At the r2SCAN level, YMgCu₄ [F-43m, cubic] shows a mean absorption cross section per unit volume of a small sphere in water at wavelengths from 700 to 1350 nm of 3.6 μm² per μm³ and a mean absorption cross section per unit volume of a small sphere in water at wavelengths from 400 to 700 nm of 21.7 μm² per μm³.

According to r2SCAN, CuN3 [I41/amd] has a volume per atom of 12.6 A^3/atom.

At the r2SCAN+D4 level, Zr₂COI₂ [P2/c, monoclinic] shows a magnetic moment per atom of 0.00 μ_B/atom.

According to HSE06, Li3CuS2 [P-4m2] has a calculated smallest direct band-gap energy Eg,dir of 3.38 eV, a ρ of 2.78 g/cc and a formation energy with respect to competing phases of 7 meV per atom.